Simulation summary

ωB97M-V//r²SCAN+rVV10 predicts that H2 adsorbed on amorphous HfO2 with 6.7 OH per square nanometre, following O-H* + MoO2Br2 → O-MoO2Br* + HBr (1.19 nm² cell) (remark: not checked against measurements; one patch of a glass that a learned potential made) has a molecular adsorption energy (negative if bound) of -0.16 eV.
r²SCAN+rVV10 gives bis(N,N'-diisopropylacetamidinato)manganese adsorbed on a full inhibitor layer of aniline (bound by aniline → C6H6N* + ½ H2; 4.5 per nm²) on clean TiN (100) facet (1.78 nm² cell) (remark: not checked against measurements) a molecular adsorption energy (negative if bound) of -0.72 eV.
r²SCAN+rVV10 predicts that (cyclopentadienyl)tris(dimethylamido)zirconium adsorbed on a full inhibitor layer of butanethiol (bound by BuSH → C4H9S* + ½ H2; 6.1 per nm²), less one molecule per cell, on clean W(110) (1.48 nm² cell) (remark: not checked against measurements; the reference layer relaxed to a lower form) has a molecular adsorption energy (negative if bound) of -0.64 eV.
optB88-vdW//r²SCAN+rVV10 predicts that TiBr4 adsorbed on a full inhibitor layer of (dimethylamino)trimethylsilane (bound by SiMe3(NMe2) → SiC5H14N* + ½ H2; 1.9 per nm²), less one molecule per cell, on clean Ru(0001) (1.57 nm² cell) (remark: not checked against measurements) has a molecular adsorption energy (negative if bound) of -3.80 eV.
rev-vdW-DF2//r²SCAN+rVV10 predicts that bis(N,N'-diisopropylacetamidinato)manganese adsorbed on methylated amorphous SiO2 (a model of SiOCH), with 2.8 Si-CH3 and 1.4 OH per nm² (1.45 nm² cell) (remark: not checked against measurements; one patch of a glass that a learned potential made; the slab may have a lower form) has a molecular adsorption energy (negative if bound) of -1.04 eV.